Q: What does HSE give for a Si dangling bond (backed by three N) with added Br near the interface of SiO2 on Si3N4 (2.0 Å into the amorphous Si3N4 from interface 1) (remark: one site in one model; the site was built around H, so may be tight; a lower structure may be missing; not checked against measurements)?
A: The binding energy of Br relative to a free Br atom (positive if bound), charge state 0 before and after binding is 3.58 eV, the dissociation energy for release of a free Br atom, E_F = E_VBM of a-Si3N4 is 2.48 eV, the energy released on binding a free Br atom, with the Fermi level at mid-gap of amorphous Si3N4 is 3.58 eV and the E_b(Br) at E_F = E_C of a-Si3N4 (vs. free Br atom, E_b > 0 means bound) is 1.92 eV.